Calculated properties

monoclinic HfO₂, rhenium replacing hafnium, charge-state-specific ground-state geometry / DD-r2SCAN (remark: not checked against measurements) / relaxation volume for q = -1, E_F at the VBM: 3.1 Å^3 / Ω_rel for q = -1 with E_F at the conduction-band minimum: 1.9 Å^3
cassiterite (SnO₂), hydrogen interstitial, charge-state-specific ground-state geometry / hybrid DFT (HSE06) (remark: not checked against measurements) / relaxation volume for q = +1, E_F at the VBM: 2.1 Å^3 / Ω_rel for q = +1 with E_F at the conduction-band minimum: 10.9 Å^3 / change in formation energy per unit tensile biaxial strain in the (001) plane for charge state +1 with the Fermi level at the valence band maximum: -33 meV/% / dE_f/dε for uniaxial stress ∥ [100] (ε > 0 in tension, q = +1, E_F = E_VBM, min. over orientations): -35 meV/% / max ∂E_form/∂ε for [100] uniaxial stress, tension positive, maximum taken over orientations, charge state q = +1, ε_F = VBM: 21 meV/%
hcp Ru, zirconium substitutional / DFT (r2SCAN) (remark: the same calculation in PBEsol missed its lab check) / relaxation volume ΔV_rel: 6.9 Å^3 / rate of change of formation energy with (001) in-plane biaxial tensile strain: -168 meV/% / ∂E_form/∂ε for [100] uniaxial loading with free lateral relaxation, tensile strain positive: -62 meV/%
MgO in Fm-3m, Li on Mg's site next to a vacancy of O, in its lowest form at each charge / DFT (r2SCAN) (remark: not checked against measurements) / relaxation volume for q = -1, E_F at the VBM: 2.3 Å^3 / Ω_rel for q = -1 with E_F at the conduction-band minimum: -7.5 Å^3 / lower bound over defect orientations of the formation energy change per unit tensile biaxial strain in the (001) plane, charge -1, Fermi level at VBM: -36 meV/% / maximum dE_f/dε over defect orientations for biaxial tensile strain in the (001) plane, q = -1, E_F at the VBM: -32 meV/% / dE_f/dε for uniaxial stress ∥ [110] (ε > 0 in tension, q = -1, E_F = E_VBM, min. over orientations): -17 meV/% / max ∂E_form/∂ε for [110] uniaxial stress, tension positive, maximum taken over orientations, charge state q = -1, ε_F = VBM: -15 meV/%
3C-SiC in F-43m, Mg on Si's site, in its lowest form at each charge / hybrid DFT (HSE06) (remark: not checked against measurements) / relaxation volume in charge state 0: 7.6 Å^3 / lowest (most negative or least positive) strain derivative of the formation energy among defect orientations, (001) biaxial tension, q = 0: -175 meV/% / largest (most positive or least negative) strain derivative of the formation energy among defect orientations, (001) biaxial tension, q = 0: -131 meV/% / strain derivative of the defect formation energy for uniaxial stress along [110] (tensile strain positive), charge state 0, minimum over defect orientations: -121 meV/% / highest slope of formation energy vs. tensile strain among defect orientations, uniaxial stress along [110], charge 0: -64 meV/%
BN in F-43m, interstitial H, in its lowest form at each charge / DD-r2SCAN (remark: not checked against measurements) / relaxation volume for q = -1, E_F at the VBM: 4.6 Å^3 / Ω_rel for q = -1 with E_F at the conduction-band minimum: 4.0 Å^3 / change in formation energy per unit tensile biaxial strain in the (001) plane for charge state -1 with the Fermi level at the valence band maximum: -186 meV/% / dE_f/dε for uniaxial stress ∥ [110] (ε > 0 in tension, q = -1, E_F = E_VBM, min. over orientations): -107 meV/% / max ∂E_form/∂ε for [110] uniaxial stress, tension positive, maximum taken over orientations, charge state q = -1, ε_F = VBM: -81 meV/%
Si in Fd3̄m, V_Si at a 30° Shockley partial, Burgers vector 1/6⟨112⟩, line along ⟨110⟩, glide plane (111), core structure: glide set, with its core atoms paired along the line, one defect per 15.4 Å of line / DFT (r2SCAN) / relaxation volume Ω_rel in the bulk for charge state 0: -21.2 Å^3
Pt in Fm3̄m, V_Pt at the (111) CTB (coherent twin boundary) / DFT (r2SCAN) / defect relaxation volume away from the fault, in the bulk-like region: -6.9 Å^3